DFT results

Task: estimate the DFT-r2SCAN result for WY₄N₄ [P4/nmm].
Answer: G 128 GPa and elastic modulus (E) 310 GPa

Q: What does DFT-r2SCAN give for a (012)-oriented surface of V₂Ba₂Te₂O₁₁ [P2₁/m]?
A: The surface energy σ is 0.4 J m-2.

Task: estimate the r2SCAN+rVV10 result for MgTcO4F [C2/c].
Answer: enthalpy of formation -2.2 eV atom⁻¹

Task: estimate the DFT-r2SCAN result for CuZrAs₂ [P4/nmm].
Answer: net magnetic moment μ 0.0 μ_B/atom

Task: estimate the DFT-r2SCAN result for a (010)-oriented surface of Al₆Au₂Ag₂Cu₆Ni₃ [Cmmm].
Answer: r²SCAN ΔE_ads(O) 1.52 eV

Task: estimate the DFT-HSE06 result for ZnCu₁₆Gd₇O₃₂ [P1].
Answer: theoretical electronic band gap 1.5 eV

Task: estimate the DFT-HSE06 result for In₇Cu₈AcO₁₆ [Cmcm].
Answer: net magnetic moment μ 0.0 μ_B/atom

Task: estimate the r2SCAN+D4 result for HfTe₂ [P6₃mc].
Answer: mass per unit volume 7.50 g/cm^3, energy above the convex hull of competing phases 5 meV atom⁻¹ and total density of states (TDOS) at EF 0.10 per eV per atom

Q: What does DFT-r2SCAN give for Al₅LiO₂N₄ [Pmc2₁]?
A: The bulk elastic modulus is 161 GPa.

Q: What does G0W0 from r2SCAN give for KMg2BiTe [Pnma] (start: r²SCAN)?
A: The min. Eg^dir (G0W0, r2SCAN start) is 1.97 eV and the Eg,dir − Eg (G0W0 on r2SCAN) is 0.00 eV.

Q: What does DFT-r2SCAN give for PdBaSe [I4/mmm]?
A: The volume is 32 Å^3/atom.

Q: What does DFT-r2SCAN give for Ta₂ZnO₆ [P4₂/mnm]?
A: The G is 91 GPa and the elastic modulus (E) is 237 GPa.